## gas-phase DEA channel BH2(AsH3) + e⁻ → BH2⁻ + AsH3
ωB97M-V//ωB97X-D3(BJ) results
remark: not checked against measurements; a ground state's spin is unsure; the neutral has a lower form
0 K thermochemical limit for the reaction: 0.76 eV

## SiMeCl3 adsorbed on bare Rh(111), coverage 1.01 per nm², intact
r²SCAN+rVV10 results
remark: at best metastable, as a reacted form is lower in r2SCAN+rVV10
minimum Cl-Rh distance between adsorbate Cl and surface Rh: 2.61 Å
maximum change in Si–Cl bond length upon adsorption: 0.027 Å
maximum change in Si–C bond length upon adsorption: -0.009 Å
maximum change in C–H bond length upon adsorption: 0.008 Å

## adlayer of EtCp on Al/Co-terminated CoAl(110), 1.6 nm² cell
rev-vdW-DF2 results
work function for an areal density of 2.5 adsorbates per nm²: 3.68 eV
adsorbate Bader charge, averaged over the adlayer, at 2.5 adsorbates/nm²: -0.94 e
work function for an areal density of 4.4 adsorbates per nm²: 3.81 eV
adsorbate Bader charge, averaged over the adlayer, at 4.4 adsorbates/nm²: -0.81 e

## isolated Al atom on Cl–Si(111) with one Cl bonded to every outermost Si atom
PBEsol results
remark: the same calculation in r2SCAN+rVV10 missed its lab check on barriers
hopping barrier along the easiest diffusion direction: 0.185 eV

## bare Mo(110), reaction [C4H10N]* + MoCl5 → Cl* + [C4H10N]MoCl4* at a full inhibitor layer of butylamine (bound by BuNH2 → C4H10N* + ½ H2; 5.9 per nm²), less one molecule per cell,, 1.54 nm² cell
optB88-vdW//r²SCAN+rVV10 results
remark: not checked against measurements; its electronic state is in doubt
reaction energy before product desorption, relative to the separated reactants: -3.70 eV

## single gas-phase pair of neutral K and Fe atoms, lowest electronic state found, relative to the separate atoms
scalar-relativistic ωB97M-V results
remark: not checked against measurements
pair interaction energy at an interatomic distance of 0.2 Å: 9370.0 eV
pair interaction energy at an interatomic distance of 0.25 Å: 5848.7 eV
pair interaction energy at an interatomic distance of 0.3 Å: 3798.1 eV
pair interaction energy at an interatomic distance of 0.35 Å: 2543.8 eV
pair interaction energy at an interatomic distance of 0.4 Å: 1768.7 eV
pair interaction energy at an interatomic distance of 0.45 Å: 1277.3 eV

## substitutional fluorine impurity (F_O) in an amorphous oxide of In and Zn in the atomic ratio 2:1, at an O site originally bonded to Zn at 1.87 Å, In at 2.04 Å, Zn at 2.05 Å, Fermi level at the conduction band minimum, against ½F2 and ½O2
HSE06 results
remark: a learned potential made the glass; not checked against measurements; one site in one model
E_form, charge state +1: -1.57 eV

## [CrCl(H2O)5]2+ = [CrCl(OH)(H2O)4]+ + H+ (aqueous)
r²SCAN-D4/SMD//B3LYP-D4 with no outer waters and a literature proton hydration energy results
remark: the same calculation in ωB97M-V/SMD missed its lab check; the method's mean absolute error on like measurements is 4.0 log units
acid dissociation constant (pKa) at 25 °C: -2.1

## OH-terminated α-cristobalite SiO2(101) bearing 4.9 single Si–OH groups per square nanometer, N atom (in BClH2N; bonded to 2 H and B; accepting an H bond from O, donating an H bond to O) of the adsorbed product of the step O-BCl2* + NH3 → O-BCl(NH2)* + HCl (earlier: BCl3 binds at O-H and loses Cl as HCl), coverage 0.61 per nm²
PBEsol ΔSCF on r²SCAN+rVV10 geometries results
remark: not checked against measurements; the product may have lower forms
XPS chemical shift of N 1s vs. N bonded to 3 H in NH3(g): -0.42 eV

## the aqueous cleavage of the Si-O bond of Si(OH)2(O⁻)-OSiH3 (a cluster model of SiO2 in an alkali) by HF with H3O⁺, 3 further explicit waters, etchant at 1 mol/L, its parts already together, associative path
PBE0-D3(BJ)/SMD//B3LYP-D4 results
remark: this method missed its lab check; in ωB97M-V/SMD it lies below a neighboring minimum, so is no barrier from that side
Gibbs energy ΔG of the Si–O bond-breaking transition state TS3 at 25 °C referenced to infinitely separated reactants: -49.5 kJ mol⁻¹

## a (001) superlattice of perovskite SrTiO3 and BaTiO3, 1 and 3 cation planes in turn, stress-free, space group Cm
DD-PBE0 on r²SCAN+rVV10 geometries results
remark: not checked against measurements
calculated band gap: 3.68 eV

## AlZr3 in Pm-3m, C_i center
r²SCAN + defect scattering theory results
remark: not checked against measurements
dρ_0/dc (c → 0): 27.8 μΩ cm per at.%

## amorphous InGaZnO4, O atom (bonded to 2 In and 1 Ga; 3.69 Å from the defect) at interstitial H (charge +1; as a hydroxyl; nearest metals Ga at 2.3 Å, Ga at 2.4 Å, Zn at 2.6 Å, Zn at 2.6 Å and Ga at 2.9 Å)
LAK on r²SCAN geometries results
remark: such values missed their lab check; a learned potential made the glass
¹⁷O quadrupole coupling constant (C_Q): 4.80 MHz

## bare monoclinic-phase ZrO2 (-111) substrate, surface O atom (bonded to 2 Zr, and to Hf of the adsorbate; 0.1 Å above the adsorbate-free surface's top heavy atom) beside intact adsorbed Hf(NEtMe)4, coverage 0.75 per nm²
r²SCAN on r²SCAN+rVV10 geometries results
ground-state QTAIM charge of O: -1.31 e
q_Bader(O) with the core hole (hole charge included): -0.81 e

## Ca-doped polar orthorhombic Hf0.25Zr0.75O2 (Pca2₁) with Ca on 3.12% of cation sites and charge-compensating vacancies on 1.56% of O sites, stress-free, one quasi-random Zr24Hf7CaO63 cell, single domain, axis 1 the long one and 3 along the polarization as counted from fluorite
r²SCAN+rVV10 results
remark: not checked against measurements
piezoelectric tensor component e33: -1.46 C/m2
piezoelectric tensor component e31: -1.33 C/m2
piezoelectric tensor component e32: -1.75 C/m2
piezoelectric tensor component e15: -0.20 C/m2
piezoelectric tensor component e24: 0.67 C/m2

## S_Se point defect in unsupported puckered 2D SnSe
r²SCAN+rVV10 results
remark: not checked against measurements
formation energy when neutral (from α-S and solid Se): -0.09 eV

## O vacancy decorated with 2 H atoms near the amorphous Al2O3/amorphous InGaZnO4 interface, 6.4 Å into the amorphous InGaZnO4 from interface 1
r2SCAN results
remark: one site in one model; the defect moves or rebonds away from this site; a lower structure may be missing; the passivant doesn't stay bonded at the defect; its depth differs with its charge; not checked against measurements
binding energy of 2 H relative to free atoms (positive = bound), with the Fermi level at the valence band maximum of amorphous InGaZnO4: 8.22 eV
energy released on binding 2 free H atoms, for E_F at mid-gap of amorphous InGaZnO4: 6.71 eV
total binding energy with respect to 2 isolated H atoms (positive = stable), Fermi level at the a-InGaZnO4 conduction band edge: 5.20 eV

## a-InGaZnO (In:Ga:Zn = 2:1:2), Zn atom (bonded to 5 O at 1.96 to 2.49 Å), defect-free, quenched sample 4
r2SCAN results
remark: such values missed their lab check; a learned potential made the glass
⁶⁷Zn NQCC (C_Q): -19.7 MHz
η_Q: 0.47

## In/La co-substituted wurtzite AlN with cation-site fractions of 4.17% In and 4.17% La, stress-free, one quasi-random Al44In2La2N48 cell
HSE06 results
static relative permittivity ε_r normal to c at constant strain: 8.63
low-frequency dielectric constant for E ∥ c, clamped cell: 10.18

## aluminium nitride, Mg_Al–V_Al pair, in its lowest form at each charge
r2SCAN results
remark: the pair may not be bound; not checked against measurements
lowest eigenvalue of the elastic dipole tensor in charge state -2, with the Fermi level at the VBM (positive for lattice expansion): -4.2 eV
P_2 (principal elastic dipole components ordered P_1 ≤ P_2 ≤ P_3, positive = expansive), q = -2, E_F = E_VBM: 19.7 eV
largest principal value of the elastic dipole tensor in charge state -2 with the Fermi level at the VBM (positive for lattice expansion): 23.5 eV

## gas-phase dissociative electron attachment e⁻ + MeNHNH2 → NH2NHCH2 + H⁻, parent molecule: methylhydrazine
PBE0-D3(BJ)//ωB97X-D3(BJ) results
remark: not checked against measurements
0 K thermochemical limit for the reaction: 3.16 eV

## gaseous SiEtCl3
PBE0-D3(BJ) results
dipole moment: 2.15 D
HOMO eigenvalue: -8.97 eV
calculated HOMO–LUMO gap: 8.58 eV
zero-point energy (ZPE): 187.7 kJ mol⁻¹
S°(298 K): 386 J/(mol K)
ω of the strongest IR band (harmonic): 602 cm-1

## substitutional Sb on the Se site in freestanding 2H-MoSe2 monolayer
r²SCAN+rVV10 results
remark: not checked against measurements
formation enthalpy of the neutral defect relative to solid Sb and solid Se: 2.17 eV

## a 5-layer stack of WS2 in AbA BaB AbA BaB AbA stacking, sites lettered from the bottom, anions in capitals
rev-vdW-DF2 results
remark: not checked against measurements
lattice constant set equal to that of the freestanding monolayer: 3.170 Å
interlayer E_bind (per interface): 22.87 meV Å⁻²
ΔV (top vacuum − bottom vacuum): 0.0 mV
2D electric polarization along the upward surface normal: 0.000 pC/m

## surface reaction (CH3)3CNH2(a) → (CH3)3CNH(a) + H(a) on the Si termination of hexagonal MoSi2(10-11)
harmonic transition-state theory on optB88-vdW//rev-vdW-DF2 results
remark: the same calculation in rev-vdW-DF2 missed its lab check on barriers
log10 of the forward rate constant in s⁻¹ at 200 °C: 6.0
log10 of the forward rate constant in s⁻¹ at 300 °C: 7.2
log10 of the forward rate constant in s⁻¹ at 400 °C: 8.0
log₁₀(k_−1/s⁻¹), reverse step, per site with θ = 1 for each reacting adsorbate, T = 300 °C: 1.3
log₁₀ of the surface reaction probability per collision from the gas phase at 300 °C: -0.3

## gas-phase reaction cyclo[CH(CH3)CH2CH2CH2CH2] → cyclo[CH2CH2CH2CH2CH] + CH3
optB88-vdW//PBE0-D3(BJ) results
ΔH_298K of reaction: 341.9 kJ mol⁻¹

## β-Si3N4(0001) covered with NH2 (6.0 nm⁻²) and NH (6.0 nm⁻²), band of the antisymmetric C-H stretch of CH3 bonded to Si (2 modes per cell) at the reacting site after the step N-H* + SiMe2(NMe2)2 → N-SiMe(NMe2)2* + CH4, 1.5 nm² cell
PBEsol results
remark: the product may have lower forms
d_avg of the bonds involved in the stretching mode: 1.104 Å

## Hf-substituted Ruddlesden-Popper Sr2TiO4 (1 Hf on Ti sites per 4 f.u.), stress-free, space group P4/m, the ideal Ruddlesden-Popper cell's axes a ≤ b, single domain at 0 K and fixed strain
PBEsol results
remark: the same calculation in r2SCAN+rVV10 missed its lab check
directionally averaged static relative permittivity ε_r: 88.2
ε_a(0): 123
static ε_r along b: 123
static dielectric constant along c: 19.3

## layer of Cl adatoms on the (111) surface of Ir, 1.03 nm² cell
rev-vdW-DF2 results
work function for an areal density of 1.0 adsorbates per nm²: 5.55 eV
adsorbate Bader charge, averaged over the adlayer, at 1.0 adsorbates/nm²: -0.32 e
work function for an areal density of 1.9 adsorbates per nm²: 5.38 eV
adsorbate Bader charge, averaged over the adlayer, at 1.9 adsorbates/nm²: -0.33 e
work function for an areal density of 3.9 adsorbates per nm²: 5.14 eV
adsorbate Bader charge, averaged over the adlayer, at 3.9 adsorbates/nm²: -0.34 e

## elemental ruthenium in P63/mmc, Cl_i center, most stable site, Cl taken from Cl2 gas
r²SCAN+rVV10 on rescaled r²SCAN geometries results
remark: not checked against measurements; the small cell strains the interstitial, raising its energy
solution energy E_sol excluding zero-point energy: 6.73 eV
ΔE_sol (with r2SCAN ZPE correction): 6.80 eV

## Pd2SrSi2 in I4/mmm, r2SCAN structure
r2SCAN results
ρλ along the a axis at constant λ: 10.7 ×10⁻¹⁶ Ω m²
ρ₀λ product along c (constant mean free path approximation): 11.9 ×10⁻¹⁶ Ω m²
ρ_0λ from the directionally averaged conductivity in the constant-mean-free-path approximation: 11.0 ×10⁻¹⁶ Ω m²

## OsSc3C4 in Immm, r2SCAN structure, axes a < b < c
HSE06 results
ballistic-limit conductance per cross-sectional area, current crossing the (111) plane: 0.429 ×10¹⁵ S/m²